First-principles data

HSE06 predicts that thallium hexafluorosilicate (Tl2SiF6) (Fm-3m, No. 225) (lattice parameters set to Cs2SiF6 values) has a theoretical bandgap energy of 6.46 eV. rMS-RPBEl predicts that Y3ScC2S2 (P3m1, No. 156) has a theoretical bandgap energy of 0.15 eV. HSE06 predicts that LaLuS2 (P4/mmm, No. 123) has a theoretical bandgap energy of 0.00 eV. PBEsol gives Zr4Fe2Pd2Bi3Sb (C2) a theoretical bandgap energy of 0.69 eV.